Calculated properties

CdY2Ge2 [P4/mbm, tetragonal], Ga_{Cd}, 1/6 substitution by SOGGA (remark: doubtful: it includes the strain energy of another functional's geometry) -> substitutional energy -0.01 eV
Ge4SSe3 [P21], Ga substituting for Ge (site 4 of 4), 1 in 16 by r2SCAN+rVV10 -> substitutional energy 0.08 eV
Y5Ge3O [P63/mcm], La substituting for Y (8-fold site), 1 in 20 by r2SCAN+SOC (remark: doubtful: it includes the strain energy of another functional's geometry) -> substitutional energy 0.62 eV
ZnNi4Y2As3 [C222, orthorhombic], Au_{Ni} (site 2 of 3), 1/12 substitution by PBEsol -> substitutional energy 1.01 eV
ScTeS [Cmcm, orthorhombic], Br_{Te}, 1/12 substitution by optB88-vdW (remark: doubtful: it includes the strain energy of another functional's geometry) -> substitutional energy -1.33 eV
HgRbCsTe [F-43m, cubic], Se_{Te}, 1/8 substitution by r2SCAN -> substitutional energy 0.00 eV
InLa2MgN [P4/mmm, tetragonal], Pb_{Mg}, 1/6 substitution by r2SCAN -> substitutional energy 0.28 eV
Ba4N2FBr [R-3m, rhombohedral], C_{N}, 1/8 substitution by PBEsol -> substitutional energy 3.81 eV
cadmium diarsenide [I4122, tetragonal], Sr_{Cd}, 1/16 substitution by rMS-RPBEl (remark: doubtful: it includes the strain energy of another functional's geometry) -> substitutional energy -1.60 eV
bismuth orthosilicate [I-43d, cubic], Be_{Si}, 1/6 substitution by r2SCAN -> substitutional energy 6.02 eV
Sc4As3Te [Cmmm, orthorhombic], Lu_{Sc} (next to 5 As and 1 Te), 1/16 substitution by r2SCAN -> substitutional energy -0.15 eV
NbAsTe [C2/m, monoclinic], W_{Nb}, 1/10 substitution by r2SCAN+SOC (remark: doubtful: it includes the strain energy of another functional's geometry) -> substitutional energy 2.20 eV
ZrSc3Ge2C2 [P3m1, trigonal], Hf_{Zr}, 1/4 substitution by SevenNet-l3i5 (machine-learned potential) -> substitutional energy -0.16 eV
Al6NiRu5 [P4/mmm, tetragonal], Mn_{Ru} (site 3 of 3), 1/20 substitution by r2SCAN+rVV10 -> substitutional energy 0.37 eV
Cu4Ca3Sr [P3m1, trigonal], Ta_{Ca} (site 3 of 3), 1/12 substitution by MS0 (remark: doubtful: it includes the strain energy of another functional's geometry) -> substitutional energy 2.90 eV
Pt2WTiSi4 [P4/mmm, tetragonal], Nb_{Ti}, 1/4 substitution by HSE06 -> substitutional energy 0.22 eV